Simulation summary

Compound	Symmetry	Method	Remark	E_mix (ref. In2PAs and Al2PAs, both Cm) [meV/atom]
AlIn5P3As3	Cm	GGA-PBE	-	16.56
triclinic Al5 As4 In3 P4	P1, no. 1	HSE06	doubtful: it includes the strain energy of another functional's geometry	15.15